Simulation summary

Task: estimate the vdW-DF result for Sn4ZrGeS12 in C2/m (remark: doubtful: it includes the strain energy of another functional's geometry).
Answer: excess enthalpy over a mechanical mixture of P$\bar{3}$m1 Sn$_{2}$GeS$_{6}$ and P$\bar{3}$m1 Sn$_{2}$ZrS$_{6}$ 21.62 meV atom⁻¹